{"compound": "Ca2MgO3", "space_group": "Immm", "method": "rigid-ion Morse (force field)", "volume per atom [Å^3/atom]": 12}
{"compound": "cadmium telluride", "space_group": "R3m", "experiment": "CdTe (4-coordinated): bulk modulus 42 GPa", "method": "DFT-r2SCAN", "bulk modulus K [GPa]": 40}
{"compound": "Na4Al4As3P", "space_group": "P1", "system": "lattice parameters set to Na4In4As3P values", "method": "DFT-HSE06", "calculated E_gap [eV]": 0.6}
{"compound": "Mg2GdNi9", "space_group": "R-3m", "method": "LDA (VWN)", "mean density of states in a window of roughly ±0.4 eV centred on EF [states/eV per atom]": 1.076, "max. atomic spin moment ms [μ_B]": 6.917}
{"compound": "MnFe2Pt2Pd5", "space_group": "P4mm", "system": "lattice parameters set to MnFe2Pt2Ni5 values", "method": "vdW-DF2", "total magnetic moment per atom [μB per atom]": 1.0}
{"compound": "C2H6Zn", "space_group": "P2_1/c", "system": "pressure: 4 GPa", "method": "mTASK", "remark": "doubtful", "orientationally averaged effective hole mass (harmonic average) [m₀]": 1.764}
{"compound": "GaAlBAs2P", "space_group": "P1", "system": "ordered P1 structure with 50% unlike-atom pairs", "method": "DFT-HSE06", "crystal density [g cm⁻³]": 4.270, "average nearest-neighbour interatomic distance [Å]": 2.242, "a-axis length [Å]": 7.405, "unit cell dimension b [Å]": 7.409, "unit-cell parameter c [Å]": 8.586}
{"compound": "V2Fe3Ni4", "space_group": "C2/m", "method": "vdW-DF-cx", "remark": "doubtful", "mean density of states in a window of roughly ±0.2 eV centred on EF [states/eV per atom]": 1.020, "spin polarisation in the vicinity of the Fermi level [%]": -28.52, "max. atomic spin moment ms [μ_B]": 1.960}